At the PET-MAD-S 1.6 (machine-learned potential) level, AsCd$_3$Sb (space group Cmme) (pressure: 4.5 GPa) shows an atomic volume of 25.3 Å³ per atom.
According to SevenNet-0 (machine-learned potential), HfNi$_2$Sb$_2$Sr (space group R3m) (-1% uniaxial deformation along [1$\bar{1}$00]) has an atomic volume of 23.0 Å³ per atom.